Calculations on a neutral Pb vacancy (next to 2 Se and 4 Te) in ordered PbSe0.5Te0.5 (space group P4mm, tetragonal) (supercell size: 32 atoms, reference: pure elements) with LDA yield an energy of formation of 1.95 eV.
Calculations on an ordered Ta0.25Nb0.75(1 1 0) slab (space group Fm-3m, cubic) (4.6 Å thick) with PBEsol yield a work function of 4.55 eV.
Calculations on a rock-salt gallium nitride(0 0 1) slab (space group Fm-3m, cubic) (6.4 Å thick) with revPBE+D3(BJ) yield a calculated band gap E_g of 0.00 eV. Measurements on bulk GaN (adamantine) find a band gap of 3.4 eV (300 K).
With PBE0@PBE, we obtain for a (010) film of MgZn2S3 (about 12 Å thick ({110} on the underlying cubic axes)) a calculated band gap E_g of 4.62 eV.
Calculations on TaW (space group Cmme, orthorhombic) with r2SCAN yield a mean atomic volume of 16.9 A^3/atom.
With PET-OMat-S (machine-learned potential), we obtain for Nb substituting for Ta (6-fold site) in Ti3Ta3Al2C4 (space group P-3m1) (1 in 12) a substitution energy of 0.27 eV.
Calculations on a neutral Zr vacancy in Zr2Ag (space group I4/mmm, tetragonal) (cell size N_atoms = 27) with PBE yield a mean outward displacement of first-shell atoms from the defect site of -0.047 angstrom and a largest displacement magnitude among host-lattice atoms of 0.149 angstrom.
With mBJ, we obtain for a N-on-O substitution (next to 2 Hf and 1 Sn) in HfSnO4 (space group Cmmm, orthorhombic) (12.5% N-doped, -0.8% (010) epitaxial strain ({110} in tetragonal indexing)) a net magnetic moment of the simulation cell (spin only) of 1 Bohr magnetons and a largest single-site spin moment (m_max) of 0.593 Bohr magnetons.